We ran r²SCAN on orthorhombic intermetallic ZrPt5 in #65 and found that its 11 component of the elastic stiffness tensor in Voigt notation is 324 GPa, its 12 component of the elastic stiffness tensor in Voigt notation is 203 GPa, its 13 component of the elastic stiffness tensor in Voigt notation is 201 GPa, its 22 component of the elastic stiffness tensor in Voigt notation is 325 GPa, its 23 component of the elastic stiffness tensor in Voigt notation is 198 GPa and its 33 component of the elastic stiffness tensor in Voigt notation is 323 GPa.
When orthorhombic intermetallic HfTiMn in #74 is calculated with r²SCAN, the calculated Eg is 0.00 eV.
We ran r²SCAN+rVV10 on C9H10ClN3O in P-1 and found that its electron occupation of the 2p subshell per nitrogen atom is 3.6, its normalized first moment of the occupied N 2p projected density of states about the VBM is -4.51 eV, its electron occupation of the 3p subshell per chlorine atom is 5.1 and its normalized first moment of the occupied Cl 3p projected density of states about the VBM is -3.36 eV.
When MnIr5Zn2B2 in P4/mbm is calculated with r²SCAN, the modulus of the Mn atomic spin moment with SO coupling is 3.38 Bohr magnetons.
We ran r²SCAN on orthorhombic intermetallic Ba3PtAg in #65 and found that its nearest-neighbour Ba–Pt distance is 3.10 Å and its nearest-neighbour Ba–Ag distance is 3.39 Å.
We ran r²SCAN on cubic intermetallic TbCu4Au in #216 and found that its average atomic basin volume of terbium from Bader analysis is 15.0 Å3, its average atomic basin volume of copper from Bader analysis is 12.9 Å3 and its average atomic basin volume of gold from Bader analysis is 21.5 Å3.
When KNa2LiH4 in Cmcm is calculated with r²SCAN shifted to the HSE06 gap, the static index of refraction (electronic only) is 1.64, the high-frequency dielectric constant is 2.69, the refractive index at 589 nm is 1.69, the double refraction at long wavelengths is 0.003, the birefringence value (Δn) at λ = 589 nm is 0.004 and the V-number is 20.
When tetragonal intermetallic HfPdPtAu in #119 is calculated with r²SCAN (remark: metallic, and in good metals electrons carry most of the heat), the κe (Wiedemann–Franz, 300 K) is 86 W/m-K, the ratio of bulk to shear moduli (K/G) is 2.47, the longitudinal acoustic velocity is 4.31 km s⁻¹, the vt is 2.21 km s⁻¹, the average elastic wave velocity vm is 2.47 km s⁻¹, the Debye temperature (ΘD) is 289 K and the κL,min is 0.75 W/m-K.
We ran r²SCAN + SOC on trigonal B2 Li2 O6 Sn1 in #147 and found that its valence-band spin splitting is 0.00 meV, its valence-band linear Rashba/Dresselhaus spin-splitting coefficient is 0.00 eV Å, its conduction-band spin splitting is 0.00 meV and its k-linear conduction-band spin-splitting coefficient is 0.00 eV Å.
When orthorhombic magnesium tin silicide Mg6Sn2Si in #71 is calculated with r²SCAN shifted to the HSE06 gap, the static index of refraction (electronic only) is 3.83, the high-frequency dielectric constant is 14.7, the refractive index at 589 nm is 5.52, the double refraction at long wavelengths is 0.021, the birefringence value (Δn) at λ = 589 nm is 0.071 and the absorption threshold for vertical transitions at α = 1 μm⁻¹ is 1.79 eV.
We ran r²SCAN on monoclinic scandium tantalum carbide ScTa5C6 in #12 and found that its average Sc Bader charge is 1.70 e, its average Ta Bader charge is 2.03 e and its average C Bader charge is -1.98 e.
When orthorhombic sodium manganese chloride Na2MnCl4 in #65 is calculated with r²SCAN+U+rVV10, the energy above hull (E_hull) is 2 meV/atom and the mass density is 2.44 g/cm^3. In the lab, Na2MnCl4 (Sr2PbO4 type, Pbam) shows a density of 2.54 g/cm³ (single crystal, X-ray density).
We ran r²SCAN on monoclinic iron molybdenum sulfide FeMo2S4 in #15 and found that its iron electric field gradient (Vzz) is 14.3 ×10²¹ V/m² and its asymmetry parameter of the electric field gradient at Fe is 0.41.
When orthorhombic intermetallic CaYPdZn in #38 is calculated with r²SCAN, the nearest-neighbour Pd–Zn distance is 2.67 Å, the nearest-neighbour Y–Pd distance is 2.99 Å and the nearest-neighbour Ca–Zn distance is 3.03 Å.
When monoclinic As1 Ga1 Ge1 Sr2 in #11 is calculated with r²SCAN+rVV10, the orbital-resolved DOS at EF for As 4p (eV⁻¹ per As atom) is 0.008.
We ran r²SCAN on tetragonal calcium cobalt carbide CaCo2C2 in #139 and found that its lightness in the CIE L*a*b* color space is 75, its CIELAB a* (+ red, − green) is -2, its b* value is 5 and its chroma (C*ab) is 6.